{"compound": "bare Co(0001)", "system": "surface Co atom (bonded to 9 Co, and to W of the adsorbate; 0.2 Å below the adsorbate-free surface's top heavy atom) beside intact adsorbed WF6, coverage 1.19 per nm²", "method": "PBEsol ΔSCF on r2SCAN+rVV10 geometries", "remark": "its lab check passed, but had no case like this; partly dissociated, with a bond stretched by over 18%; its calibration, in a metal, may not carry over; about the mean of a spin-split line", "Co 2p3/2 BE (vs. EF, one-point calibration to experiment) [eV]": 778.39}